{"formula": "hydroxylated α-cristobalite SiO2(101) surface with a single-silanol density of 4.9 OH/nm²", "case": "etch step (*CH2)2(*O)SiF + H(g) → (*CH2)(*O)SiHF + *CH2• (H• breaking the Si-C back bond, from the Si side; CH2 in place of two of the site's O neighbours), surface unit cell of 1.63 nm²", "xc": "r2SCAN+rVV10", "remark": "this method missed its lab check on barriers; semilocal DFT tends to lower or remove radicals' barriers", "ΔE‡ relative to the adsorbed state [eV]": 0.62, "TS energy relative to separated reactants [eV]": 0.55, "reverse activation barrier, E_a,rev [eV]": 0.50, "highest overall barrier between any state and a later state on the energy profile [eV]": 0.62}
{"formula": "amorphous-phase InGaZnO4", "case": "Zn atom (bonded to 4 O; 2.99 Å from the defect) at interstitial H (charge -1; as a hydroxyl; nearest metals Zn at 2.4 Å, Zn at 2.4 Å, Zn at 2.4 Å, Zn at 2.9 Å and Zn at 3.0 Å)", "xc": "r²SCAN", "remark": "not checked against measurements; a learned potential made the glass; metals trap two of the electrons, and in HSE06 such forms are almost never as stable as charge +1; includes a lasting rearrangement of the glass; without the cell's charged background, about 0.2 eV higher per unit of positive charge; with the core hole its sign may differ", "initial-state Zn 1s binding energy relative to the average for zinc in the defect-free film [eV]": -0.16, "ΔE_B(Zn 1s, initial state) with respect to the same site in the defect-free cell [eV]": -0.32}